{"formula": "Fe2Co3Pt3", "sg": "P-4m2", "xc": "PBE", "ΔH_f [eV per atom]": -0.13}
{"formula": "Ag8S", "sg": "Immm", "case": "relaxed from the Imm2 structure", "xc": "MACE-MPA-0 (machine-learned potential)", "ΔH_f [eV per atom]": 0.15}
{"formula": "HfWSe4", "case": "two-dimensional crystal", "xc": "PBEsol", "ΔH_f [eV per atom]": -0.74}
{"formula": "CoAg", "sg": "P-6m2", "xc": "PET-OMat-S (machine-learned potential)", "ΔH_f [eV per atom]": 0.44}
{"formula": "Ta3SnTe6", "sg": "P63/mcm", "xc": "PBE", "ΔH_f [eV per atom]": -0.29}
{"formula": "VNbO4", "sg": "Cmmm", "xc": "LDA", "remark": "doubtful: it includes the strain energy of another functional's geometry", "ΔH_f [eV per atom]": -2.83}
{"formula": "PtNi2", "sg": "Cmcm", "xc": "LDA", "ΔH_f [eV per atom]": -0.06}
{"formula": "HfWSe2Te2", "sg": "P2/m", "xc": "r²SCAN", "ΔH_f [eV per atom]": -0.59}
{"formula": "TaVC2", "sg": "R-3m", "xc": "WC", "ΔH_f [eV per atom]": -0.62}
{"formula": "Pb2TiNbO6", "sg": "P4/mmm", "xc": "PBEsol", "ΔH_f [eV per atom]": -2.27}
{"formula": "ScNbS4", "sg": "P-6m2", "xc": "PBE+D3(BJ)", "ΔH_f [eV per atom]": -1.19}
{"formula": "CsRbMgSe2", "sg": "P-4m2", "xc": "LDA", "ΔH_f [eV per atom]": -0.87}
{"formula": "PbSb2Te4", "sg": "I-4m2", "xc": "PBE", "ΔH_f [eV per atom]": -0.08}
{"formula": "HfMo3N4", "sg": "P2/m", "xc": "MACE-MPA-0 (machine-learned potential)", "ΔH_f [eV per atom]": -0.59}
{"formula": "L10 NiFe", "sg": "P4/mmm", "case": "input structure in space group P4/mmm", "xc": "PBE", "remark": "doubtful: it includes the strain energy of another functional's geometry", "ΔH_f [eV per atom]": -0.06}
{"formula": "MgZrTa2O8", "sg": "Cm", "xc": "SevenNet-0+D3(BJ) (machine-learned potential)", "ΔH_f [eV per atom]": -2.92}
{"formula": "LaRu2As2", "sg": "I4/mmm", "xc": "PET-OMat-S (machine-learned potential)", "ΔH_f [eV per atom]": -0.76}
{"formula": "In6AlP2As5", "sg": "Cm", "xc": "PBE", "ΔH_f [eV per atom]": -0.29}
{"formula": "Ga2AsSb", "sg": "P3m1", "xc": "LDA", "ΔH_f [eV per atom]": -0.18}
{"formula": "NiCu2", "sg": "Fm-3m", "xc": "PBEsol", "ΔH_f [eV per atom]": 0.49}
{"formula": "AgIn", "sg": "Imma", "xc": "PBEsol", "ΔH_f [eV per atom]": 0.01}
{"formula": "InGa2PSb2", "sg": "I-4m2", "xc": "PBEsol", "ΔH_f [eV per atom]": -0.10}
{"formula": "YAlN2", "sg": "P-4m2", "xc": "MACE-MPA-0+D3(BJ) (machine-learned potential)", "ΔH_f [eV per atom]": -1.32}
{"formula": "TiIrAl", "sg": "P3m1", "xc": "revTPSS", "remark": "doubtful: it includes the strain energy of another functional's geometry", "ΔH_f [eV per atom]": -0.41}